compound  symmetry  system  method  remark  result
CuAu-ordered copper aluminium diselenide  P-4m2  uniaxially strained by -1.6% along [110]  DFT-LDA  -  energy relative to the unstrained cell 0.641 meV/atom; uniaxial stress, positive in tension -0.633 GPa
Pb2SnSTe2  P3m1  -0.8% biaxial strain in the (0001) plane  r2SCAN+rVV10  -  energy relative to the unstrained cell 0.883 meV/atom; mean in-plane stress, positive in tension -0.587 GPa
BaSrLaRuO6  R3  -1.5% uniaxial strain along [11-20]  MACE-MPA-0 (machine-learned potential)  not the ground state  energy relative to the unstrained cell 0.145 meV/atom; uniaxial stress, positive in tension -0.018 GPa
monoclinic KInS  P21/m  (001) plane strained biaxially by +1%  DFT (PBEsol)  -  energy relative to the unstrained cell 0.478 meV/atom; mean in-plane stress, positive in tension 0.259 GPa
tetragonal YLuV2Se8  I-4  (001) plane strained biaxially by +0.75%  TM  -  energy relative to the unstrained cell 0.915 meV/atom; mean in-plane stress, positive in tension 0.771 GPa
trigonal InGaSeTe  P3m1  (0001) biaxial strain, ε∥ = -1.5%, ε⊥ = 0  r2SCAN+D4+SOC  -  energy relative to the unstrained cell 3.984 meV/atom; mean in-plane stress, positive in tension -1.456 GPa
ZrSi2C3  Imm2  -1.2% biaxial strain in the (100) plane  PET-MAD-S 1.6 (machine-learned potential)  -  energy relative to the unstrained cell 4.308 meV/atom; mean in-plane stress, positive in tension -4.958 GPa
rhombohedral CsInBr2  R-3m  (0001) plane strained biaxially by +0.75%  DFT (PBEsol)  -  energy relative to the unstrained cell 0.186 meV/atom; mean in-plane stress, positive in tension 0.099 GPa
triclinic La3AuS6  P-1  (001) plane strained biaxially by -3.6%  r2SCAN+SOC  -  energy relative to the unstrained cell 22.84 meV/atom; mean in-plane stress, positive in tension -3.986 GPa
monoclinic AlB2N3  Cm  (001) plane strained biaxially by -1%  rev-vdW-DF2  -  energy relative to the unstrained cell 3.000 meV/atom; mean in-plane stress, positive in tension -5.446 GPa
Cs2LiTlCl6  Fm-3m  +1.5% biaxial strain in the (001) plane  r2SCAN+D3(BJ)-ATM  -  energy relative to the unstrained cell 1.478 meV/atom; mean in-plane stress, positive in tension 0.538 GPa
zinc-blende ZnO  -  (110) plane strained biaxially by -1.6%  r2SCAN meta-GGA  -  energy relative to the unstrained cell 4.270 meV/atom; mean in-plane stress, positive in tension -3.475 GPa
α-lithia  -  uniaxially strained by +4.5% along [111]  PET-OMat-S (machine-learned potential)  -  energy relative to the unstrained cell 6.601 meV/atom; uniaxial stress, positive in tension 5.306 GPa
monoclinic YInGe2O7  C2  (001) plane strained biaxially by +1%  r2SCAN meta-GGA  -  energy relative to the unstrained cell 1.532 meV/atom; mean in-plane stress, positive in tension 1.825 GPa
triclinic K3ZnF6  P-1  (001) plane strained biaxially by +3%  DFT (PBEsol)  -  energy relative to the unstrained cell 0.948 meV/atom; mean in-plane stress, positive in tension 0.243 GPa
L12 ZrPt3  -  (001) plane strained biaxially by +0.75%  EAM (force field)  -  energy relative to the unstrained cell -0.079 meV/atom; mean in-plane stress, positive in tension -0.101 GPa